Q: What does GGA-PBEsol give for HfTi2C2 in R-3m?
A: The formation energy is -0.79 eV/atom.

Task: estimate the HSE result for V2Se3 in P21/m (remark: doubtful: it includes the strain energy of another functional's geometry).
Answer: formation energy -0.81 eV/atom

Q: What does PBEsol+D3(BJ) give for MgPbP2 in I-42d?
A: The formation energy is 0.01 eV/atom.

Q: What does HSE give for MgSc₂Se in R3̄m, no. 166 (remark: doubtful: it includes the strain energy of another functional's geometry)?
A: The formation energy is -0.85 eV/atom.

Task: estimate the GGA-PBEsol result for BN₄Zr₅ in I4/m, no. 87.
Answer: formation energy -1.72 eV/atom

Q: What does r²SCAN give for Co₂Ni₃Pd₂ in R3m, no. 160?
A: The formation energy is 0.08 eV/atom.

Q: What does LDA give for Ba₃OSn in Imma, no. 74 (remark: doubtful: it includes the strain energy of another functional's geometry)?
A: The formation energy is -1.63 eV/atom.

Task: estimate the PET-OMAD-S (machine-learned potential) result for Al₂AsGaIn₂P₄ in Imm2, no. 44.
Answer: formation energy -0.37 eV/atom

Q: What does SevenNet-0 (machine-learned potential) give for Fe₆MnNi₂Pt in P4mm, no. 99?
A: The formation energy is -0.02 eV/atom.

Task: estimate the rev-vdW-DF2 result for Ga₅InS₃Se₂Te in Cm, no. 8.
Answer: formation energy -0.56 eV/atom

Q: What does MS2 give for TlSbO4 in Cmmm (remark: doubtful: it includes the strain energy of another functional's geometry)?
A: The formation energy is -1.23 eV/atom.

Task: estimate the SevenNet-0 (machine-learned potential) result for Co₄Ge₄Nb₃ in Immm, no. 71.
Answer: formation energy -0.38 eV/atom

Q: What does r2SCAN+SOC give for IrPTe in Pca2₁, no. 29 (remark: doubtful: it includes the strain energy of another functional's geometry)?
A: The formation energy is -0.56 eV/atom.

Task: estimate the GGA-PBEsol result for Cu₂GeInLa in P4/nmm, no. 129.
Answer: formation energy -0.50 eV/atom

Task: estimate the r²SCAN result for Br₂Cl₄PdTl₂ in I4/mmm, no. 139.
Answer: formation energy -0.87 eV/atom

Task: estimate the HSE result for Pd2CuSn4 in R-3m (remark: doubtful: it includes the strain energy of another functional's geometry).
Answer: formation energy -0.37 eV/atom

Q: What does HSE give for CaO₆RaSbSc in F4̄3m, no. 216?
A: The formation energy is -2.69 eV/atom.

Task: estimate the MACE-MPA-0 (machine-learned potential) result for TaMo2MnRu2 in I4/mmm.
Answer: formation energy -0.01 eV/atom

Task: estimate the MACE-MPA-0 (machine-learned potential) result for B₂Co₃Mn in Fmm2, no. 42.
Answer: formation energy -0.29 eV/atom

Task: estimate the PET-MAD-S 1.6 (machine-learned potential) result for ordered Ta₂W₀.₅Mo₀.₅ in P4/mmm, no. 123.
Answer: formation energy -0.12 eV/atom

Q: What does GGA-PBEsol give for a freestanding sheet of Mo₂S₅TeW in Cm, no. 8 (layer number N = 1) (remark: doubtful: it includes the strain energy of another functional's geometry)?
A: The formation energy is -0.80 eV/atom.

Task: estimate the MACE-MPA-0 (machine-learned potential) result for ordered In₀.₅Al₀.₅Se in I4/mcm, no. 140.
Answer: formation energy -0.70 eV/atom

Q: What does PET-OMat-S (machine-learned potential) give for ordered Zr₁.₅Ti₁.₅Ir in R32, no. 155?
A: The formation energy is -0.50 eV/atom.

Q: What does GGA-PBEsol give for CHf₂Rh₆ in Fm3̄m, no. 225?
A: The formation energy is -0.75 eV/atom.

Q: What does GGA-PBEsol give for Au₁₁BaZn in C2/m, no. 12?
A: The formation energy is -0.23 eV/atom.

Q: What does HSE give for Al₂O₅Zr in Cmcm, no. 63?
A: The formation energy is -3.23 eV/atom.

Q: What does r2SCAN+rVV10 give for CuOSSc in R3̄m, no. 166?
A: The formation energy is -2.19 eV/atom.

Q: What does HSE give for Be₂GeP₄Sn in I4̄, no. 82 (remark: doubtful: it includes the strain energy of another functional's geometry)?
A: The formation energy is -0.30 eV/atom.

Task: estimate the HSE result for Co2PtRh12 in I4/m.
Answer: formation energy -0.08 eV/atom

Task: estimate the r²SCAN result for Al₄Ca₂LaSi₄Y in C2/m, no. 12.
Answer: formation energy -0.53 eV/atom

Task: estimate the HSE result for Co₃FeNi₈ in P3̄1m, no. 162 (remark: doubtful: it includes the strain energy of another functional's geometry).
Answer: formation energy -0.07 eV/atom

Q: What does PET-OMat-S (machine-learned potential) give for Rh₄Sc₄Y₅ in I4/m, no. 87?
A: The formation energy is -0.59 eV/atom.